Computed values

- (0001) face of beta-Si3N4 bearing 6.0 NH2 and 6.0 NH species per square nanometre, N atom (in BCl2H5HfN3; bonded to H, B and Hf; donating an H bond to N) of the adsorbed product of the step Hf-N-H* + BCl3 → Hf-N-BCl2* + HCl (earlier: HfCl4 binds at N-H and loses Cl as HCl, then NH3 replaces the grafted group's Cl with NH2, releasing HCl (three times)), adsorbed at a surface density of 0.67 × 10¹⁴ per cm²: PBEsol ΔSCF on r2SCAN+rVV10 geometries (remark: its lab check passed, but had no case like this; the product may have lower forms) N 1s BE (vs. E_vac of the adsorbate-free surface, one-point calibration to experiment) 400.18 eV, N 1s core-level shift with respect to the substrate line -0.37 eV
- amorphous SiO2 after drying, with 1.4 free OH/nm² and exposed, strained Si centers, N atom (bonded to 2 C and Si) of intact adsorbed SiMe2(NMe2)2, adsorbed at a surface density of 0.69 × 10¹⁴ per cm²: PBEsol ΔSCF on r2SCAN+rVV10 geometries (remark: its lab check passed, but had no case like this; one small patch, and a learned potential made the glass; the surface is metastable, as it has a lower form) N 1s BE (vs. E_vac of the adsorbate-free surface, one-point calibration to experiment) 405.12 eV